First-principles data

According to MACE-MPA-0 (machine-learned potential), the (001) face of Ti-Nb-Ru-Al compound TiNb2Ru6Al3 [Immm] (19.4 Å film) has a surface energy of 2.35 J/m^2.
At the HISS level, fluorite protactinium(IV) oxide(110) (3.8 Å film) (remark: doubtful: it includes the strain energy of another functional's geometry) shows a surface energy of 1.12 J/m^2.
According to r²SCAN, the (11-20) face of Mg-Pd-Sn compound Mg2Pd3Sn2 [R3m] (9.0 Å film) has a surface energy of 0.99 J/m^2.
At the PET-OMAD-S (machine-learned potential) level, the (110) face of Y-Nb-Ru compound YNb2Ru3 [P4/mmm] (6.7 Å film) shows a surface energy of 1.97 J/m^2.
At the r²SCAN level, the (110) face of Sc-Rh-Pd compound Sc4RhPd3 [P4/mmm] (4.5 Å film) shows a surface energy of 1.32 J/m^2.
According to HISS, the (11-20) surface of Y2InP [R-3m] (5.8 Å film) (remark: doubtful: it includes the strain energy of another functional's geometry) has a surface energy of 1.25 J/m^2.
According to HSE, the (110) surface of Sc5FeZn4 [P4/mmm] (9.1 Å film) (remark: doubtful: it includes the strain energy of another functional's geometry) has a surface energy of 1.24 J/m^2.
At the vdW-DF3-opt2 level, the (100) surface of YCo2Si2 [I4/mmm] (7.7 Å film) (remark: doubtful: it includes the strain energy of another functional's geometry) shows a surface energy of 2.38 J/m^2.
At the r²SCAN level, the (10-10) surface of LiGaPb2O6 [P-31m] (9.3 Å film) shows a surface energy of 1.18 J/m^2.
According to HSE, the (001) face of Ba-Au-In compound Ba8AuIn2 [C2/m] (7.6 Å film) (remark: doubtful: it includes the strain energy of another functional's geometry) has a surface energy of 0.46 J/m^2.
According to GGA-PBEsol, ordered Nb2CSi0.5Ge0.5(11-20) [P-6m2] (8.0 Å film) has a surface energy of 2.66 J/m^2.
At the r²SCAN+rVV10 level, the (11-20) surface of In4AlN3P2 [R3m] (3.7 Å film) shows a surface energy of 0.55 J/m^2.
According to HISS, the (100) surface of IrZn8 [I4/mmm] (12.2 Å film) (remark: doubtful: it includes the strain energy of another functional's geometry) has a surface energy of 1.00 J/m^2.
According to HSE, the (100) face of Zr-Rh-Ga compound Zr4RhGa [I422] (16.6 Å film) (remark: doubtful: it includes the strain energy of another functional's geometry) has a surface energy of 1.90 J/m^2.
At the MACE-MPA-0 (machine-learned potential) level, the (100) face of strontium chromium nickel phosphide (SrCrNiP2) [I-4m2] (15.2 Å film) shows a surface energy of 1.29 J/m^2.
According to r²SCAN-L, the (11-20) face of Pd-Ag compound PdAg [P-6m2] (5.6 Å film) has a surface energy of 1.31 J/m^2.
At the vdW-DF-cx level, the (100) face of Pd-Cu compound Pd7Cu5 [C2/m] (3.6 Å film) (remark: doubtful: it includes the strain energy of another functional's geometry) shows a surface energy of 2.19 J/m^2.
At the GGA-PBEsol level, the (100) face of Ca-Au-Bi compound CaAuBi2 [I4/mmm] (4.7 Å film) shows a surface energy of 0.57 J/m^2.
At the LDA level, Sc2PBi(11-20) [R3m] (7.4 Å film) (remark: doubtful: it includes the strain energy of another functional's geometry) shows a surface energy of 1.27 J/m^2.
At the BEEF-vdW level, the (10-10) face of Rh-Ni-Zn compound Rh2NiZn3 [P-3m1] (7.2 Å film) (remark: doubtful: it includes the strain energy of another functional's geometry) shows a surface energy of 1.79 J/m^2.
At the LDA level, the (100) surface of HfCoGe [Pnma] (16.0 Å film) (remark: doubtful: it includes the strain energy of another functional's geometry) shows a surface energy of 2.51 J/m^2.
At the r²SCAN+rVV10 level, the (110) surface of MnRu2Sn [Fm-3m] (6.5 Å film) (remark: not the ground state) shows a surface energy of 2.23 J/m^2.
At the GGA-PBEsol level, LaSeCl(100) [Pnma] (7.5 Å film) shows a surface energy of 0.70 J/m^2.
At the optB88-vdW level, the (001) face of iridium nickel oxide (Ir2NiO6) [P4_2/mnm] (13.9 Å film) (remark: doubtful: it includes the strain energy of another functional's geometry) shows a surface energy of 3.01 J/m^2.